| Compound | Functional | Remark | Thermodynamic threshold energy at 0 K [eV] |
|---|---|---|---|
| the gas-phase dissociative electron attachment e⁻ + WO2F2 → WOF2 + O⁻ | r2SCAN-D4//ωB97X-D3(BJ) | not checked against measurements | 5.95 |
| gas-phase dissociative electron attachment e⁻ + MoEtCl3 → MoCl3 + C2H5⁻ | CCSD(T)//ωB97X-D3(BJ) | not checked against measurements | 2.43 |
| electron-attachment-induced cleavage of vapor-phase ReH2 into neutral ReH and the atomic hydrogen anion | B2GP-PLYP-D3(BJ)//ωB97X-D3(BJ) | not checked against measurements; a ground state's spin is unsure | 1.95 |
| gas-phase dissociative electron attachment e⁻ + MgMe(OH) → MgMe + OH⁻ | B2GP-PLYP-D3(BJ)//ωB97X-D3(BJ) | not checked against measurements | 2.98 |
| gas-phase dissociative electron attachment e⁻ + GaMe2(OSiH3) → GaMe(OSiH3)⁻ + CH3 | CCSD(T)//ωB97X-D3(BJ) | not checked against measurements | 1.46 |
| the gas-phase dissociative electron attachment e⁻ + IrO2H → IrO2⁻ + H | PBE0-D3(BJ)//ωB97X-D3(BJ) | not checked against measurements | -0.04 |
| reaction NClBr2(g) + e⁻ → NClBr⁻(g, weakly bound fragment complex) + Br(g) | B2GP-PLYP-D3(BJ)//ωB97X-D3(BJ) | not checked against measurements | -1.20 |
| gas-phase dissociative electron attachment e⁻ + Rh(OMe)2 → Rh(OMe) + OCH3⁻ | B2GP-PLYP-D3(BJ)//ωB97X-D3(BJ) | not checked against measurements | 1.57 |
| gas-phase dissociative ionization e⁻ + AlH2(OMe) → AlH(OMe)⁺ + H + 2 e⁻ | B2GP-PLYP-D3(BJ)//ωB97X-D3(BJ) | not checked against measurements | 10.28 |
| electron-attachment-induced cleavage of vapor-phase IrClBr into neutral IrBr and the atomic chlorine anion | ωB97M-V//ωB97X-D3(BJ) | not checked against measurements | 0.29 |
| polar dissociation of an isolated MoF3(NH2) molecule to MoF3⁺ and NH2⁻ by electron impact | ωB97M-V//ωB97X-D3(BJ) | not checked against measurements | 11.74 |
| gas-phase dissociative ionization e⁻ + Ni(PMe3) → Ni⁺ + PMe3 + 2 e⁻ | ωB97M-V//ωB97X-D3(BJ) | not checked against measurements; unsure, as CCSD(T) disagrees; a ground state's spin is unsure | 8.59 |